Simulation summary

| Compound | Symmetry | Method | Result |
|---|---|---|---|
| orthorhombic Ba$_{2}$Pt$_{8}$P | Amm2 | r²SCAN | electric field gradient V$_{zz}$ at Ba 5.08 ×10²¹ V/m²; Ba-site field-gradient asymmetry parameter 0.70; absolute value of the nuclear quadrupole coupling constant of barium 29.0 MHz; highest-frequency Ba NQR line 15.6 MHz; electric field gradient V$_{zz}$ at P 2.65 ×10²¹ V/m²; P-site field-gradient asymmetry parameter 0.33 |
| trigonal CsK$_{2}$F$_{3}$ | P$\bar{3}$m1 | r²SCAN | electric field gradient V$_{zz}$ at Cs -10.3 ×10²¹ V/m²; Cs-site field-gradient asymmetry parameter 0.00; absolute value of the nuclear quadrupole coupling constant of cesium 0.852 MHz; highest-frequency Cs NQR line 0.183 MHz; electric field gradient V$_{zz}$ at K 1.12 ×10²¹ V/m²; K-site field-gradient asymmetry parameter 0.00 |
| orthorhombic Ni$_{2}$SnGe | Pbcm | r²SCAN | electric field gradient V$_{zz}$ at Sn 7.43 ×10²¹ V/m²; Sn-site field-gradient asymmetry parameter 0.90; electric field gradient V$_{zz}$ at Ge -8.03 ×10²¹ V/m²; Ge-site field-gradient asymmetry parameter 0.19; absolute value of the nuclear quadrupole coupling constant of germanium 38.1 MHz; highest-frequency Ge NQR line 6.33 MHz |
| tetragonal Na$_{5}$Eu$_{4}$Si$_{4}$O$_{16}$F | I$\bar{4}$ | r²SCAN | electric field gradient V$_{zz}$ at Si 1.27 ×10²¹ V/m²; Si-site field-gradient asymmetry parameter 0.17; electric field gradient V$_{zz}$ at F -3.33 ×10²¹ V/m²; F-site field-gradient asymmetry parameter 0.00 |